DFT-PBEsol run on layered hexagonal (held flat) Zn0.67Mg0.33O with Si on 4.17% of the cation sites and compensating vacancies on 4.17% of the cation sites, stress-free, one quasi-random Zn28Mg16Si2O48 cell (remark: not checked against measurements) finished: lattice constant a = 3.429 Å, lattice constant c = 4.334 Å
rev-vdW-DF2 on r²SCAN+rVV10 geometries run on single S atom on freestanding graphene with one O-substituted nanopore (six-carbon ring removed, all 6 rim C atoms replaced) (remark: r2SCAN+rVV10 missed the one such barrier measured; partly strain, at r2SCAN+rVV10's lattice constant) finished: energy relative to an adatom on the pristine sheet (at the transition state for passing through) = 0.83 eV
r²SCAN+rVV10 run on short-circuited metal-ferroelectric-metal capacitor of P4mm KNbO3(001) with SrO-terminated SrMoO3(001) as the metal, 17 cation planes thick, ending in NbO2, cubic perovskite SrMoO3 strained to fit the film, started as one domain, polarity named as it started, planes counted from the interface that the polarization points away from (remark: not checked against measurements; the film split into two opposed domains, so its polarization and field are only means) finished: mean cation Bader charge in cation plane 13 = 2.82 e, mean cation Bader charge in cation plane 14 = 0.83 e, mean cation Bader charge in cation plane 15 = 2.83 e, mean cation Bader charge in cation plane 16 = 0.83 e, mean cation Bader charge in cation plane 17 = 2.76 e
ωB97X-D3(BJ) run on intermediate of the gas-phase ligand exchange Sc(Me-amd)Cp2 + BH3 → ScHCp2 + BH2N(C(CH3)(NCH3))(CH3), singlet, with both the old and the new bonds; Me-amd: N,N'-dimethylacetamidinate finished: B-N distance (bond that the reaction forms) = 1.55 Å, B-N Mayer bond order (bond that the reaction forms) = 0.79
one-shot HSE06 on r²SCAN+rVV10 orbitals and geometries run on suspended 6-cation-layer-thick TiO2 membrane cut parallel to the (101) plane of anatase (I41/amd), 2×1 lateral cell (39 Å²), no adsorbates, 1 substitutional Al at Ti sites and 1 H_i, dopants in the subsurface cation layer (remark: the same calculation in r2SCAN+rVV10 missed its lab check) finished: segregation energy from the film's middle (negative if favorable) = -0.102 eV per Al
PBEsol ΔSCF on r²SCAN geometries run on wurtzite AlN (P63mc), C on N's site next to Y on Al's site, charge +3, atom: Al with 4 N at 1.81 to 2.28 Å and 1 C at 1.99 Å, 2.0 Å from the defect (remark: such values missed their lab check, which had only other elements; an unsure alignment) finished: core-level Al 2p binding-energy shift (relative to the perfect crystal) = 1.57 eV
ωB97M-V/SMD//B3LYP-D4 run on reaction intermediate for cleavage of the Sc–O bond in Sc(OH)F(H2O)-OSc(OH)2(H2O) (Sc2O3 cluster model) by HCl in aqueous solution, 3 further explicit waters, etchant at 1 mol/L, its parts already together, a path on which the metal first binds the new group; at this point: with the bond whole and a new group other than water on the metal finished: Sc-O Wiberg bond order (bond to the leaving group) = 0.45, intrinsic atomic orbital charge on the central Sc = 1.28 e, intrinsic atomic orbital charge on the leaving O = -0.83 e, Sc-Cl Wiberg bond order (new bond) = 0.62
DFT-HSE06 run on A-type lanthanum oxide, pair made of hafnium on the lanthanum site and zirconium on the lanthanum site, charge +1, spin 1/2, about Cs symmetry, nucleus: La with 7 O at 2.38 to 2.89 Å, 3.49 Å from the atom with the most spin, mean of 2 alike (remark: this charge is never the stable one; the isotropic part lacks core polarization) finished: isotropic ¹³⁹La hyperfine coupling a = 20.8 MHz, axial ¹³⁹La hyperfine coupling b (A∥ = a + 2b) = 5.81 MHz